(100) K$_2$PdAs$_2$ surface (Cmcm), 6.6 Å thick film
functional: DFT (PBE)
ionization potential: 1.81 eV

InAlPAs (P3m1), (11-20) surface, 8.2 Å film
functional: DFT (PBE)
ionization potential: 5.37 eV

W$_2$MoS$_5$Se, two-dimensional crystal
functional: WC
remark: doubtful
ionization potential: 5.95 eV

ordered SnS$_{0.5}$Se$_{1.5}$ (Pm), two-dimensional crystal, 2L
functional: r2SCAN+rVV10
remark: doubtful
ionization potential: 6.41 eV

MgCdCl4 (P2/c), sheet, 1 layer
functional: DFT-LDA
ionization potential: 8.14 eV

(10$\bar{1}$0) Na3As-type lithium phosphide surface, 7.3 Å thick film
functional: DFT (PBEsol)
ionization potential: 3.75 eV

zinc-blende InAs (F-43m), (110) surface, 17.2 Å film
functional: DFT (PBE)
ionization potential: 4.75 eV
measured: ionisation energy = 5.31 eV (single crystal, (110) face, 2.5e+15 carriers per cm³, 300 K, photoelectric emission)

lithium iodide, slab model of the (110) surface, thickness ≈ 11 Å, Br substituted for the outermost I
functional: DFT (PBE)
ionization potential: 5.29 eV

ordered GaSe$_{0.625}$S$_{0.375}$, two-dimensional crystal
functional: PBEsol+D3(BJ)
ionization potential: 5.93 eV

(11$\bar{2}$0) lanthanum yttrium oxide surface (P3m1), 5.7 Å thick film
functional: optB88-vdW
ionization potential: 4.06 eV

(11$\bar{2}$0) ordered Sn$_{0.25}$Ge$_{0.75}$ surface (R3m), H-passivated thin film, t = 6.4 Å
functional: RPBE
ionization potential: 4.60 eV

MgZn4S4Se (R3m), (11-20) surface, 5.9 Å film
functional: DFT (PBE)
ionization potential: 6.13 eV